Calculations on the gas-phase oxidative addition of H₂S to PtCl₂(CO) to form PtH(SH)Cl₂(CO) with ωB97X-D3(BJ) (remark: a species has a lower, rearranged form) yield a Hirshfeld atomic charge q(Pt) in the product of 0.44 e.